First-principles data

Al₂PN (P4̄m2); DFT-r2SCAN; density of states within about 0.4 eV of the Fermi level 0.101 states/eV per atom; energy of mixing from AlP and AlN in the F-43m structure 311.8 meV/atom
HfMo₃S₅Te₃ (P3m1); rMGGAC; density of states within about 0.4 eV of the Fermi level 0.215 states/eV per atom; spin polarisation near the Fermi level 24.36 %; largest spin moment on one atom 0.338 μB